{"compound": "Mo₃NbS₄Se₄", "space_group": "Pmm2, No. 25", "system": "neutral antisite Se on the Mo sublattice (Se_Mo) (site 1 of 3), 24-atom cell", "method": "rev-vdW-DF2", "D(E) averaged from about 0.4 eV below to about 0.4 eV above EF [states/eV per atom]": 0.469}
{"compound": "η-AuSn4", "space_group": "Ccce", "system": "(001) surface, 13.0 Å film", "method": "DFT (PBEsol)", "work function [eV]": 4.24}
{"compound": "CuSiO3", "space_group": "Pmma", "method": "AK13", "remark": "not the ground state", "largest local magnetic moment (spin contribution) [Bohr magnetons]": 0.685}
{"compound": "α-ThSi2-type LaGe₂", "system": "As-on-Ge substitution (As_Ge), 1 in 20", "method": "DFT (r2SCAN)", "a-axis lattice constant [Å]": 4.308, "c [Å]": 15.63, "average distance from the impurity site to the 3 nearest atoms [Å]": 2.635, "relative change in volume per atom [%]": 0.138}
{"compound": "Ba3In2O5Se", "space_group": "P4/mmm", "system": "P substituting for Se, 1 in 4", "method": "DFT (r2SCAN)", "remark": "doubtful", "largest local magnetic moment (spin contribution) [Bohr magnetons]": 0.741}
{"compound": "Cr2ZrS4", "space_group": "C2/m", "system": "(001) surface, 16.2 Å film", "method": "PET-OMat-S (machine-learned potential)", "surface energy per unit area [J m⁻²]": 0.24}
{"compound": "Sb2SeTe2", "space_group": "P-1", "system": "sheet, 1 layer", "method": "MS1", "ionization potential [eV]": 5.10}
{"compound": "ordered CdS₀.₈Se₀.₂(112̄0)", "space_group": "R3̄m, No. 166", "system": "5.8 Å film", "method": "hybrid DFT (HSE06)", "computed bandgap [eV]": 0.00}